First-principles data

compound; space group; method; remark; result; expt.
SrAgBiSe3 (strontium silver bismuth selenide); P2_1/m; DFT-HSE06; -; "high-frequency dielectric constant 8.61; refractive index 2.93; birefringence 0.383; sub-bandgap reflectance 0.242; electronic polarizability 27.7 Å³ per formula unit"; -
Mn3CrO6 (manganese chromium oxide); R-3; r²SCAN+U and HSE06; -; "high-frequency dielectric constant 6.08; ionic dielectric constant 14.2; refractive index 2.47; birefringence 0.054; sub-bandgap reflectance 0.179; electronic polarizability 15.4 Å³ per formula unit"; -
Sr2Ru7O18 (strontium ruthenium oxide); P-1; PBEsol+U; -; "high-frequency dielectric constant 13.8; ionic dielectric constant 13.4; refractive index 3.71; birefringence 0.285; sub-bandgap reflectance 0.331; electronic polarizability 60.6 Å³ per formula unit"; -
K2PtC2; P-3m1; DFT-r2SCAN; -; "high-frequency dielectric constant 6.87; ionic dielectric constant 4.34; refractive index 2.62; birefringence 1.950; sub-bandgap reflectance 0.200; electronic polarizability 18.7 Å³ per formula unit"; -
Li4NCl; R-3m; DFT-HSE06; -; "high-frequency dielectric constant 3.56; refractive index 1.89; birefringence 0.011; sub-bandgap reflectance 0.094; electronic polarizability 8.22 Å³ per formula unit"; -
Mg2GeO4; Imma; DFT-r2SCAN; -; "high-frequency dielectric constant 3.17; ionic dielectric constant 6.15; refractive index 1.78; birefringence 0.087; sub-bandgap reflectance 0.079; electronic polarizability 7.24 Å³ per formula unit"; Mg2GeO4 (spinel, Fd-3m): refractive index = 1.768 (at 589 nm)
AgZrO(AsO4); C2/c; DFT-HSE06; -; "high-frequency dielectric constant 3.60; refractive index 1.90; birefringence 0.114; sub-bandgap reflectance 0.096; electronic polarizability 12.4 Å³ per formula unit"; -
K2U2O7 (potassium uranium oxide); P2_1/c; DFT-HSE06; -; "high-frequency dielectric constant 3.40; refractive index 1.84; birefringence 0.188; sub-bandgap reflectance 0.088; electronic polarizability 19.5 Å³ per formula unit"; -
Bi2S3O12; C2/c; DFT-r2SCAN; has imaginary modes; "high-frequency dielectric constant 2.80; refractive index 1.67; birefringence 0.035; sub-bandgap reflectance 0.063; electronic polarizability 26.2 Å³ per formula unit; wavenumber of the highest-lying longitudinal polar phonon 1225 cm-1"; -
Li2(BH4)(NH2); R-3; DFT-r2SCAN; -; "high-frequency dielectric constant 2.33; ionic dielectric constant 2.60; refractive index 1.53; birefringence 0.010; sub-bandgap reflectance 0.044; electronic polarizability 6.48 Å³ per formula unit"; -
HfFeRuSi (hafnium iron ruthenium silicide); F-43m; DFT-HSE06; -; "high-frequency dielectric constant 17.8; refractive index 4.22; birefringence 0.000; sub-bandgap reflectance 0.381; electronic polarizability 11.0 Å³ per formula unit"; -
Hf3ZrO8 (hafnium zirconium oxide); P1; DFT-r2SCAN; -; "high-frequency dielectric constant 4.79; ionic dielectric constant 17.8; refractive index 2.19; birefringence 0.056; sub-bandgap reflectance 0.139; electronic polarizability 17.9 Å³ per formula unit"; -